First-principles data

We ran PBEsol+DMFT on tetragonal HfTiSb (P4/nmm, #129) and found that its long-time d-shell moment in the paramagnet (maximum over sites) is 0.252 μB, its maximum short-time (τ = 0) d-shell moment is 1.679 μB and its m*/m_band is 1.222.